Simulation summary

Within r2SCAN, CsAlTe₂ (space group I4/mcm) is found to have an E_form of -0.98 eV atom⁻¹.

a (100)-oriented LaHf₂Ir₂ surface (space group I4/mmm) (6.7 Å thick film) was studied in r2SCAN, where its surface energy γ equals 1.77 J m-2.

Within r2SCAN, a neutral Cr-on-Mn antisite (CrMn) (site 1 of 3) in Mn₄CrO₈ (space group C2/m) (26-atom supercell) (remark: not the ground state) is found to have a DOS within ~0.4 eV of EF of 0.109 states/eV per atom, a total spin magnetic moment of the cell of 35 μ_B and a largest on-site spin moment of 4.320 μ_B.

Within vdW-DF2, the (010) surface of NbVSb4 (space group Cm) (7.2 Å film) is found to have a DOS within ~0.2 eV of EF of 0.636 states/eV per atom.

Within r2SCAN+rVV10, Hf₄Co₂SnSb (space group P-1) is found to have an E_form of -0.42 eV atom⁻¹.

K₂MnI₅ (space group I4mm) was studied in HSE06, where its unit-cell edge length a equals 8.542 Å, its lattice parameter c equals 9.756 Å, its D_calc equals 3.581 g/cm3, its average nearest-neighbor distance equals 3.002 Å and its min. internuclear distance equals 2.710 Å.

Within HSE06, Ga₆AlSb₇ (space group P1) is found to have a computed widest gap in the density of states around EF of 1.025 eV and a computed E_LUMO − E_HOMO of 1.025 eV.

A Li-for-Cu substitution (LiCu) (site 2 of 3) in TiCuAl (space group Amm2) (substitution level 1/12) was studied in r2SCAN, where its DOS within ~0.4 eV of EF equals 0.513 states/eV per atom, its electron spin polarization in an energy window around EF equals -1.56 %, its total spin magnetic moment of the cell equals 15.92 μ_B and its largest on-site spin moment equals 1.204 μ_B.

Within r2SCAN, a (0001)-oriented Pt₂NiCu₉ surface (space group P-3m1) (6.3 Å thick film) is found to have a computed VBM–CBM gap of 0.00 eV.

Within LDA, Br substituting for S (next to 3 Mo) in WMo3S4Te4 (space group P-6m2) (1 in 16) (remark: doubtful) is found to have a total spin magnetic moment of the cell of 0.127 μ_B and a largest on-site spin moment of 0.038 μ_B.

Within HSE06, the (110) surface of NpO2 (space group Fm-3m) (3.8 Å film) is found to have an electron affinity of 2.36 eV.

Within PBEsol, a (11-20)-oriented MgHf₂C surface (space group R-3m) (8.1 Å thick film) is found to have a workfunction of 3.41 eV.

Within PBEsol, ordered Hf₀.₅Zr₃.₅V₃Fe₃W₂ (space group R3m) is found to have a magnetic moment of 0.19 μB per atom.

Within r2SCAN+D3(BJ)-ATM, the neutral Ti self-interstitial (Tiᵢ) in Ti₆Sn₂O (space group Fm-3m) (supercell size: 36 atoms, reference: pure elements) is found to have a formation energy of 4.05 eV.

Within PET-MAD-S 1.6+D3(BJ) (machine-learned potential), a neutral Te-on-Se antisite (TeSe) (site 3 of 3) in ordered HfSSe₀.₆Te₀.₄ (space group Cm) (supercell size: 30 atoms, reference: pure elements) is found to have a formation energy of 0.85 eV.

Cr₂MoCo₅ (space group Cmmm) was studied in r2SCAN, where its volume per atom equals 11.0 A^3/atom.

Within HSE06+D3, a freestanding sheet of MgGa₂Te₄ (space group R-3m) (thickness of 2 layers) is found to have a computed lowest direct bandgap of 0.792 eV.

Within HSE06, a (11-20)-oriented La₂PdAgGe₂ surface (space group P-6m2) (11.0 Å thick film) is found to have a workfunction of 3.89 eV.

a (11-20)-oriented Pt₂PdGe₄ surface (space group R-3m) (9.9 Å thick film) was studied in PBEsol, where its workfunction equals 4.72 eV.

Within HSE06, the (101) surface of Ti3FeIr2 (space group P4/mmm) (5.6 Å film) (remark: doubtful: it includes the strain energy of another functional's geometry) is found to have a surface energy γ of 2.77 J m-2.

Within PBEsol, La₄Bi₃Te (space group I4/mmm) is found to have a compression modulus of 56 GPa.

A neutral Sb monovacancy (VSb) (site 1 of 4) in ordered In₀.₈Ga₀.₂P₀.₂Sb₀.₈ (space group Cm) (supercell size: 30 atoms, reference: pure elements) was studied in PBEsol, where its formation energy equals 2.23 eV.

A Cd-for-Sn substitution (CdSn) in chalcopyrite ZnSnAs₂ (substitution level 1/10) was studied in PBEsol, where its computed E_LUMO − E_HOMO equals 0.000 eV.

a (11-20)-oriented SrMg₂Zn₂In₂ surface (space group R-3m) (6.9 Å thick film) was studied in r2SCAN, where its workfunction equals 3.79 eV.

A Zr-for-vanadium substitution (Zr_V) in Nb₂VW (space group P4/mmm) (substitution level 1/8) was studied in vdW-DF3-opt2 (remark: not the ground state; doubtful: it includes the strain energy of another functional's geometry), where its ΔE_sub equals 0.40 eV.

V substituting for Ta in M-YTaO4 (space group C2/c) (1 in 4) was studied in LDA (remark: doubtful: it includes the strain energy of another functional's geometry), where its ΔE_sub equals 2.12 eV.

Within r2SCAN, a (100)-oriented film of LaPtAuAl₂ (roughly 9 angstroms thick, using the ordered phase's crystallographic axes) is found to have a DOS within ~0.2 eV of EF of 0.594 states/eV per atom.

Heusler ScAg₂In was studied in LDA, where its DOS within ~0.4 eV of EF equals 0.401 states/eV per atom.

A freestanding sheet of TiF (space group R-3m) (thickness of 2 layers) was studied in rVV10, where its workfunction equals 4.43 eV.

V₄AlS₈ (space group F-43m) was studied in PBEsol+DMFT, where its largest local d moment surviving at long times in the paramagnet equals 0.695 μ_B and its largest instantaneous d-shell magnetic moment equals 1.926 μ_B.

Hf₂Co₂Au (space group P4/mbm) was studied in HISS, where its DOS within ~0.2 eV of EF equals 0.559 states/eV per atom.

A neutral O vacancy (next to 1 Mn and 1 Ti) in Ba3Ti2MnO9 (space group P-3m1) (30-atom cell, from the pure elements) was studied in HSE06 (remark: doubtful: it includes the strain energy of another functional's geometry), where its formation energy equals 1.52 eV.